Computed values

PtCu (No. 12), (100) surface plane, 14.6 Å film; DFT-LDA (remark: doubtful: it includes the strain energy of another functional's geometry); surface energy 2.7 J m⁻²
TiB (No. 62), (001) surface plane, 9.0 Å film; DFT (PBE) (remark: doubtful: it includes the strain energy of another functional's geometry); surface energy 3.1 J m⁻²
WTiO4 (No. 65), (100) surface plane, 13.4 Å film; DFT (PBE); surface energy 0.7 J m⁻²
Li2PbGeS4 (No. 121), (100) surface plane, 16.2 Å film; LAK (remark: doubtful: it includes the strain energy of another functional's geometry); surface energy 0.5 J m⁻²
ReFe3 (No. 194), (0001) surface plane, 4.0 Å film; SevenNet-l3i5 (machine-learned potential); surface energy 2.4 J m⁻²
TiNbAlC (P-3m1), (10-10) surface, 8.0 Å film; DFT (PBE) (remark: doubtful: it includes the strain energy of another functional's geometry); surface energy 2.7 J m⁻²
GaAlP2 (No. 26), (010) surface plane, 6.7 Å film; DFT (PBE); surface energy 0.6 J m⁻²
In3NP2 (P3m1), (11-20) surface, 5.9 Å film; r2SCAN meta-GGA; surface energy 0.7 J m⁻²
baddeleyite-type HfO2, (010) surface plane, 7.8 Å film; PW91 (remark: doubtful: it includes the strain energy of another functional's geometry); surface energy 2.4 J m⁻²
TaNbAsP (Imm2), (010) surface, 8.5 Å film; DFT (PBEsol); surface energy 2.8 J m⁻²
β-Ga2O3 (C2/m), (100) surface, 11.9 Å film; DFT (PBE) (remark: doubtful: it includes the strain energy of another functional's geometry); surface energy 0.4 J m⁻²
Ag (No. 225), (001) surface plane, 12.2 Å film; MACE-MPA-0 (machine-learned potential); surface energy 0.8 J m⁻²; vs experiment: Ag (Fm-3m): mean surface energy 1.12 J/m² (solid at melting point)
chalcopyrite CuInSe2 (I-42d), (110) surface, 8.1 Å film; r2SCAN meta-GGA; surface energy 0.4 J m⁻²
double perovskite Cs2AgInF6 (Fm-3m), (110) surface, 6.4 Å film; PET-MAD-S 1.6 (machine-learned potential); surface energy 0.4 J m⁻²
TiNb3C2N2 (No. 187), (11-20) surface plane, 7.6 Å film; PET-OMat-S (machine-learned potential); surface energy 2.6 J m⁻²
FePtNi (No. 156), (11-20) surface plane, 4.0 Å film; SevenNet-l3i5 (machine-learned potential); surface energy 1.4 J m⁻²
WMo (No. 65), (010) surface plane, 8.9 Å film; DFT (PBEsol); surface energy 3.4 J m⁻²
Cu (No. 225), (111) surface plane, 16.8 Å film; MACE-MPA-0 (machine-learned potential); surface energy 1.2 J m⁻²; vs experiment: Cu (Fm-3m): mean surface energy 1.65 J/m² (solid-vapour)
NaBa3N (P63/mmc), (11-20) surface, 12.5 Å film; PET-OMat-S (machine-learned potential); surface energy 0.1 J m⁻²
Pd3P (No. 62), (010) surface plane, 11.1 Å film; r2SCAN meta-GGA (remark: doubtful: it includes the strain energy of another functional's geometry); surface energy 1.3 J m⁻²
Heusler TiFe2Sn (Fm-3m), (110) surface, 8.4 Å film; r2SCAN meta-GGA (remark: doubtful: it includes the strain energy of another functional's geometry); surface energy 2.3 J m⁻²
ZrTiO4 (No. 4), (001) surface plane, 5.1 Å film; MACE-MPA-0 (machine-learned potential); surface energy 1.9 J m⁻²
InAlAsSb (No. 160), (11-20) surface plane, 7.9 Å film; DFT (PBE); surface energy 0.2 J m⁻²
MoFe3 (P63/mmc), (0001) surface, 8.1 Å film; EAM (force field); surface energy 1.4 J m⁻²
GaPO4 (No. 82), (100) surface plane, 10.0 Å film; PET-OMat-S+D3(BJ) (machine-learned potential); surface energy 1.0 J m⁻²
MgCdTe2 (No. 156), (11-20) surface plane, 9.2 Å film; DFT (PBEsol); surface energy 0.3 J m⁻²
InGaN2 (No. 26), (010) surface plane, 17.5 Å film; DFT-LDA (remark: doubtful: it includes the strain energy of another functional's geometry); surface energy 1.7 J m⁻²
CoNi2Al3 (No. 164), (10-10) surface plane, 3.5 Å film; DFT-LDA (remark: doubtful: it includes the strain energy of another functional's geometry); surface energy 2.5 J m⁻²
Cd3SeTe2 (No. 44), (010) surface plane, 6.7 Å film; bond-order (force field); surface energy 0.6 J m⁻²
InTe (No. 225), (001) surface plane, 18.5 Å film; DFT (PBEsol) (remark: doubtful); surface energy 0.3 J m⁻²
bridgmanite (MgSiO3) (No. 62), (100) surface plane, 9.9 Å film; DFT (PBEsol); surface energy 1.6 J m⁻²
Ga3Al2As5 (No. 160), (11-20) surface plane, 8.1 Å film; DFT (PBE); surface energy 0.6 J m⁻²